DFT results

* fluorinated α-Al2O3 (0001) surface with an F coverage of 10.2 nm⁻², ligand transfer F* + Al(CH3)3 → CH3* + AlF(CH3)2, which hands CH3 to a top Al atom (originally bonded to 2 O and 2 F; already with 2 CH3 in place of as many F), surface area of 1.37 nm² per cell: HSE06-D3(BJ)//r2SCAN+rVV10 (remark: r2SCAN+rVV10 missed its lab check on barriers; a lower path may exist; other bonds change too; the barrier may be largely the molecule's release from another site; the product has a lower form; the starting surface has a lower form) overall barrier (largest rise from any state to a later one, desorption included) 4.15 eV
* amorphous InGaO_x (In/Ga = 2/1), O atom (bonded to 4 In; 2.55 Å from the defect) at interstitial H (charge -1; as H on metal; nearest metals In at 1.8 Å, In at 2.0 Å, In at 3.0 Å, In at 3.4 Å and Ga at 3.5 Å): DFT (r2SCAN) (remark: such values missed their lab check; a learned potential made the glass; usually not the lowest form at this charge; includes a lasting rearrangement of the glass) quadrupole coupling C_Q of ¹⁷O 1.78 MHz, field-gradient asymmetry η 0.78
* silicon vacancy close to the interface between a SiO2 overlayer and 4H-SiC(1-100), in 4H-SiC, 3.8 Å from interface 2, site coordinated by 4 C: TASK (remark: one site in one model; the same calculation in HSE06 missed its lab check) effective correlation energy U (charge -2) 0.54 eV, effective correlation energy U (charge -3) 0.48 eV
* Pt at the Ru(0001)/TiN(111) coincidence interface with Ti-terminated TiN, interfacial solute density of one atom per 1.01 nm², 16:13 surface cells in coincidence at 13.9°, TiN side strained by 0.3% and 0.3%: DFT-PBEsol (remark: the same calculation in r2SCAN missed its lab check; an idealized interface, with no sites tried inside the TiN; the conductor would break within itself first) Rice-Wang change in the work of separation per solute atom (negative if embrittling) (solute on the TiN fracture surface) -0.19 eV
* hexagonal tantalum nitride (P-6m2, hexagonal), diffusion of interstitial Ir: DFT (r2SCAN) Bader charge of Ir (in the lowest state) -1.02 e, magnetic moment of Ir (in the lowest state) 0 μB, relaxation volume (in the lowest state) 27.4 Å³, shortest Ir-N distance (in the lowest state) 2.00 Å, shortest Ir-Ta distance (in the lowest state) 2.37 Å
* a-InGaZnO4 (cooling rate 3 K/ps), O atom (bonded to 4 In; 3.78 Å from the defect) at an O vacancy (charge 0; the missing O was bonded to 2 In and 2 Zn; nearest metals In at 1.9 Å, In at 1.9 Å, Zn at 2.2 Å, Zn at 2.3 Å and Ga at 3.4 Å): DFT (r2SCAN) (remark: such values missed their lab check; a learned potential made the glass) quadrupole coupling C_Q of ¹⁷O 1.48 MHz, field-gradient asymmetry η 0.49
* bond scission in adsorbed N2H4 to give 2 NH2* on Pt(111): r2SCAN+rVV10//rev-vdW-DF2 (remark: not checked against measurements) reaction energy (each species adsorbed separately) -0.93 eV
* gallium vacancy near the heterointerface of pseudomorphic Al0.5Ga0.5N grown on GaN(0001), 3.6 Å into GaN from interface 1, Ga-face (0001) GaN against Al0.5Ga0.5N, site bonded to 4 N, EF at the GaN VBM, μ_Ga from α-Ga: hybrid DFT (HSE06) (remark: one site in one model; the defect moves or rebonds away from this site; includes a wider rearrangement of the stack; a hybrid's energy for a metal is a doubtful reference; not checked against measurements) formation energy (charge +4) 5.10 eV